Calculated properties

* elementary step HCOOH* → HCO* + OH* on the Mo(321) surface precovered by acetylacetonate (1.8 per nm²), 1.67 nm² cell, acac: acetylacetonate: harmonic transition-state theory on optB88-vdW//rev-vdW-DF2 (remark: the same calculation in rev-vdW-DF2 missed its lab check on clean surfaces' barriers; the layer has a lower arrangement that the search missed; any barrier to entering the layer is left out) base-10 logarithm of the reaction probability per incident gas molecule at 300 °C, if not blocked by the layer 0.0
* Si3H8(ads) → SiH3SiH2(ads) + SiH3(ads) on Si-terminated MoSi2(112) (tetragonal phase) precovered with 6.5×10¹⁴ Br atoms/cm², surface cell area 1.24 nm²: harmonic transition-state theory on r2SCAN+rVV10//rev-vdW-DF2 (remark: the same calculation in rev-vdW-DF2 missed its lab check on clean surfaces' barriers; the layer has a lower arrangement that the search missed; the barrier may be too high, as the path starts above the reactants' lowest state; the surface itself rearranges; the layer rearranges into a higher form than its reference, and a lower one may exist) base-10 logarithm of the reaction probability per incident gas molecule at 300 °C, if not blocked by the layer -18.0